Calculated properties

With DFT (r2SCAN), we obtain for NbPtGa (space group F-43m) a shear elastic modulus of 74.4 GPa, a Young's modulus of elasticity of 196 GPa, a Poisson ratio (ν) of 0.32, a ρ<sub>calc</sub> of 10.9 g/cm3, a modulus of hydrostatic compression of 182 GPa and an elastic anisotropy index Aᵁ of 0.46.
With DFT (r2SCAN), we obtain for intermetallic SrNiPdAl<sub>5</sub> (space group Imm2, no. 44) a shear elastic modulus of 53.6 GPa, a Young's modulus of elasticity of 132 GPa, a Poisson ratio (ν) of 0.23, a ρ<sub>calc</sub> of 4.43 g/cm3, a modulus of hydrostatic compression of 81.9 GPa and an elastic anisotropy index Aᵁ of 0.19.
Calculations on Sc<sub>6</sub>Sb<sub>2</sub>As<sub>3</sub>Te (space group C2/m, no. 12) with DFT (r2SCAN) yield a shear elastic modulus of 51.8 GPa, a Young's modulus of elasticity of 128 GPa, a Poisson ratio (ν) of 0.24, a ρ<sub>calc</sub> of 5.24 g/cm3, a modulus of hydrostatic compression of 80.5 GPa and an elastic anisotropy index Aᵁ of 0.49.
With DFT (r2SCAN), we obtain for magnesium silver antimonide (MgAg<sub>6</sub>Sb) (space group P4/mmm, no. 123) a shear elastic modulus of 20.3 GPa, a Young's modulus of elasticity of 56.4 GPa, a Poisson ratio (ν) of 0.39, a ρ<sub>calc</sub> of 8.93 g/cm3, a modulus of hydrostatic compression of 87.0 GPa and an elastic anisotropy index Aᵁ of 4.0.
Calculations on Ti4GaSiN2 (space group P-6m2) with DFT (r2SCAN) yield a shear elastic modulus of 119 GPa, a Young's modulus of elasticity of 292 GPa, a Poisson ratio (ν) of 0.23, a ρ<sub>calc</sub> of 5.23 g/cm3, a modulus of hydrostatic compression of 181 GPa and an elastic anisotropy index Aᵁ of 0.15.
With DFT (r2SCAN), we obtain for intermetallic Sc<sub>2</sub>TiPt<sub>2</sub>In<sub>3</sub> (space group Amm2, no. 38) a shear elastic modulus of 53.3 GPa, a Young's modulus of elasticity of 138 GPa, a Poisson ratio (ν) of 0.29, a ρ<sub>calc</sub> of 9.29 g/cm3, a modulus of hydrostatic compression of 110 GPa and an elastic anisotropy index Aᵁ of 0.18.
With DFT (r2SCAN), we obtain for scandium orthotantalate (space group Pnc2, no. 30) a shear elastic modulus of 79.3 GPa, a Young's modulus of elasticity of 208 GPa, a Poisson ratio (ν) of 0.31, a ρ<sub>calc</sub> of 6.89 g/cm3, a modulus of hydrostatic compression of 185 GPa and an elastic anisotropy index Aᵁ of 0.35.
Calculations on Cu<sub>6</sub>Zn<sub>3</sub>Sn<sub>3</sub>Se<sub>4</sub>S<sub>8</sub> (space group Cm, no. 8) with DFT (r2SCAN) yield a shear elastic modulus of 29.9 GPa, a Young's modulus of elasticity of 79.0 GPa, a Poisson ratio (ν) of 0.32, a ρ<sub>calc</sub> of 5.00 g/cm3, a modulus of hydrostatic compression of 72.6 GPa and an elastic anisotropy index Aᵁ of 0.91.